crystal & space group & functional & result \\
\hline
Pd2AuIn & Fm-3m & r2SCAN & mean net atomic charge of Pd from Bader analysis -0.25 e; mean net atomic charge of Au from Bader analysis -0.32 e; mean net atomic charge of In from Bader analysis 0.82 e \\
MgLaB5O10 & P2_1/c & r2SCAN & mean net atomic charge of La from Bader analysis 2.28 e; mean net atomic charge of Mg from Bader analysis 1.78 e; mean net atomic charge of B from Bader analysis 2.43 e; mean net atomic charge of O from Bader analysis -1.62 e \\
Pr5GeSi2 & I4/mcm & r2SCAN & mean net atomic charge of Pr from Bader analysis 1.08 e; mean net atomic charge of Ge from Bader analysis -2.03 e; mean net atomic charge of Si from Bader analysis -1.67 e \\
SnSc2 & Pnma & r2SCAN & mean net atomic charge of Sc from Bader analysis 1.15 e; mean net atomic charge of Sn from Bader analysis -2.31 e \\
Pt6Ni2B & Fm-3m & r2SCAN & mean net atomic charge of Ni from Bader analysis 0.59 e; mean net atomic charge of Pt from Bader analysis -0.30 e; mean net atomic charge of B from Bader analysis 0.59 e \\
SnHf4C3 & P6_3/mmc & r2SCAN & mean net atomic charge of Hf from Bader analysis 1.86 e; mean net atomic charge of Sn from Bader analysis -0.98 e; mean net atomic charge of C from Bader analysis -2.15 e \\
Ga3Ir4Y2Ge & P-4m2 & r2SCAN & mean net atomic charge of Y from Bader analysis 1.87 e; mean net atomic charge of Ir from Bader analysis -1.35 e; mean net atomic charge of Ga from Bader analysis 0.45 e; mean net atomic charge of Ge from Bader analysis 0.32 e \\
Ru2MnTi & P4/mmm & r2SCAN & mean net atomic charge of Ti from Bader analysis 1.47 e; mean net atomic charge of Mn from Bader analysis 0.62 e; mean net atomic charge of Ru from Bader analysis -1.04 e \\
Ag3PdCa2 & Cm & r2SCAN & mean net atomic charge of Ca from Bader analysis 1.40 e; mean net atomic charge of Pd from Bader analysis -0.99 e; mean net atomic charge of Ag from Bader analysis -0.61 e \\
MnAlIrO6 & P-31c & r2SCAN+U & mean net atomic charge of Mn from Bader analysis 2.01 e; mean net atomic charge of Al from Bader analysis 2.59 e; mean net atomic charge of Ir from Bader analysis 2.10 e; mean net atomic charge of O from Bader analysis -1.12 e \\
CrBeY3S7 & P6_3 & r2SCAN & mean net atomic charge of Y from Bader analysis 2.04 e; mean net atomic charge of Be from Bader analysis 1.68 e; mean net atomic charge of Cr from Bader analysis 1.36 e; mean net atomic charge of S from Bader analysis -1.31 e \\
C15H15N3S & P-1 & r2SCAN+rVV10 & mean net atomic charge of C from Bader analysis 0.09 e; mean net atomic charge of H from Bader analysis 0.11 e; mean net atomic charge of N from Bader analysis -0.99 e; mean net atomic charge of S from Bader analysis -0.05 e \\